First-principles data

Al_Ag in Ag (space group Fm-3m, no. 225) was studied in PBEsol + defect scattering theory, where its dρ_0/dc (c → 0) equals 1.78 μΩ cm per at.%.

V_In in bixbyite In2O3 (space group Ia-3, no. 206) (at the In site with 6 O neighbors (average distance 2.18 Å), spin moment 1 μB in the -2 charge state and 0 μB in the -3 charge state, with the -2 charge state in a metastable structure) was studied in hybrid DFT (HSE06) (remark: one charge is never the lowest (negative U); the host also self-traps holes; such energies were too low in their lab check), where its vertical optical emission energy, defect to valence band, charge -3 before capture equals 0.87 eV.

Within DD-PBE0 on HSE06 geometries, V_O-V_O in bixbyite Y2O3 (charge -1, spin 1/2, about C2 symmetry, nucleus: Y with 6 O at 2.24 to 2.38 Å, 3.95 Å from the atom with the most spin, mean of 2 alike) is found to have a ∫(ρ↑ − ρ↓) dV over the atom's Voronoi cell of 0.052 electrons.

HfO2, polar orthorhombic phase (Pca21) ((101) thin film, -1% biaxial misfit strain, collective polarization reversal with O²⁻ moving across the cation layers, via space group Pbcm) was studied in r2SCAN+rVV10, where its volume per cation at the transition state equals 32.18 Å³ and its calculated band gap (at the transition state) equals 5.0 eV.

The reaction SiCl2(g) + Cl* → SiCl3* (insertion in a surface bond) at a surface Si atom that is rebonded to a step on Cl-terminated Si(001)-(2×1) stepped surface whose SB step edges are rebonded (in-plane supercell area 4.73 nm²) was studied in transition-state theory on HSE06-D3(BJ)//r2SCAN+rVV10 (remark: not checked against measurements), where its common logarithm of the barrier-crossing frequency per free site, in s⁻¹, from the gas at 1 Torr and 400 °C equals 1.6, its common logarithm of the barrier-crossing frequency per free site, in s⁻¹, from the gas at 1 Torr and 600 °C equals 1.5, its common logarithm of the barrier-crossing frequency per free site, in s⁻¹, from the gas at 1 Torr and 800 °C equals 1.5, its common logarithm of the barrier-crossing frequency per free site, in s⁻¹, from the gas at 1 Torr and 1000 °C equals 1.6, its log k (base 10, s⁻¹) referenced to the adsorbed state, T = 400 °C equals 7.4 and its log k (base 10, s⁻¹) referenced to the adsorbed state, T = 600 °C equals 8.7.

the gas-phase dissociative electron attachment e⁻ + InMe2(NHMe) → InMe(NHMe) + CH3⁻ was studied in B2GP-PLYP-D3(BJ)//ωB97X-D3(BJ) (remark: not checked against measurements), where its 0 K thermochemical threshold energy equals 2.69 eV.

a shorted capacitor of polar (Pca21) HfO2 (001) between Nb(110) electrodes (8 cation planes thick, bcc Nb strained to fit the film, abrupt single-domain model, polarization counted from cubic fluorite) was studied in PBEsol on r2SCAN+rVV10 geometries (remark: the same calculation in HSE06 missed its lab check), where its φBn at the interface where P points from the electrode into the film equals 1.28 eV, its φBn at the interface where P points from the film into the electrode equals 1.50 eV, its Φp (P pointing away from the interface) equals 3.13 eV and its depth of the valence-band maximum below the electrode Fermi level (P toward the interface) equals 2.91 eV.

Within hybrid DFT (HSE06), H_i-V_O in InGaZnO4 (space group P2/m, no. 10) (ordered-cation cell, O site, neighbours 1 Ga + 3 In, d_avg = 2.15 Å, M = 0 μB (q = +3), M = 1 μB (q = +2), metastable at q = +2) (remark: one charge is never the lowest (negative U); the pair isn't bound at some charges; an unsure charge correction; from an extrapolated curve; such barriers missed their lab check, and real ones can be far lower) is found to have a classical electron capture barrier at charge +3 from the configuration coordinate diagram of 0.03 eV, a Marcus barrier for electron capture in charge state +3 of 0.05 eV and a Marcus barrier for hole capture in charge state +2 of 1.03 eV.

dissociative electron attachment to gas-phase GeOCl2 yielding GeOCl⁻ + Cl was studied in B2GP-PLYP-D3(BJ)//ωB97X-D3(BJ) (remark: not checked against measurements), where its 0 K thermochemical threshold energy equals -0.20 eV.

Within r2SCAN-D4//ωB97X-D3(BJ), an intermediate complex in the ligand exchange HfF4 + SiH2Cl2 → HfHF3 + SiHCl2F in the gas phase (singlet, with both the reactant and the product bonds) (remark: not checked against measurements) is found to have an enthalpy change from the free reactants at 298 K of 59.0 kJ/mol.

the Σ19 (331)[1-10] STGB in fcc Rh was studied in DFT (PBEsol) (remark: not checked against measurements), where its work of separation, W_sep equals 4.15 J/m2.

polar orthorhombic (space group No. 29) HfO2 co-substituted with Al (12.5% of cation sites) and Ge (6.25% of cation sites) plus compensating O-site vacancies (3.12% of O sites) (0 GPa, Hf26Al4Ge2O62 quasirandom supercell, single configuration) was studied in r2SCAN+rVV10 (remark: not checked against measurements; the polar phase is strongly distorted), where its lattice parameter a equals 5.213 Å, its lattice constant b equals 4.981 Å and its c equals 4.991 Å.